Simulation summary

an O vacancy with added 2 H near the interface of amorphous Al2O3 on amorphous In3GaZn2O8, 2.6 Å into the amorphous In3GaZn2O8 from interface 1 | HISS (remark: one site in one model; one charge is only metastable; the glass itself may hold the carrier; the passivant doesn't stay bonded at the defect; the defect moves or rebonds away from this site; includes a wider rearrangement of the stack; an unsure charge correction; the same calculation in HSE06 missed its lab check) | defect level (+4/+3) above EV of a-In3GaZn2O8 3.26 eV
O-deficient site (V_O) with added S close to the a-HfO2/a-In3GaZn2O8 interface, 0.5 angstroms inside the In3GaZn2O8 (amorphous) from interface 1 | TASK (remark: one site in one model; a metastable level in HSE06; the glass itself may hold the carrier; the same calculation in HSE06 missed its lab check) | defect level (+2/+1) above EV of a-In3GaZn2O8 0.82 eV